{"compound": "U2Co3Si", "space_group": "P63/mmc", "method": "r2SCAN", "net spin moment [μB per atom]": 0.00}
{"compound": "AgZn2GaS4", "space_group": "I-42m", "method": "HSE06", "net spin moment [μB per atom]": 0.00}
{"compound": "NiGeO2", "space_group": "P21/c", "method": "r2SCAN+U", "net spin moment [μB per atom]": 0.00}
{"compound": "Cd4SiSe6", "space_group": "Cc", "method": "HSE06", "net spin moment [μB per atom]": 0.00}